Computed values

Within HSE06 on r²SCAN geometries, a Ga atom (bonded to 4 O; 3.44 Å from the defect) at an O vacancy holding one H (charge -1; as H on metal; the missing O was bonded to 2 In and 1 Zn; nearest metals In at 1.8 Å, In at 1.8 Å, Zn at 2.0 Å, Ga at 3.0 Å and Ga at 3.4 Å) in a-InGaZnO$_{4}$ cooled at a rate of 3 × 10¹² K/s (remark: such values missed their lab check; a learned potential made the glass; metals trap two of the electrons, and in HSE06 such forms are almost never as stable as charge +1) is found to have a ⁷¹Ga C_Q of -20.0 MHz.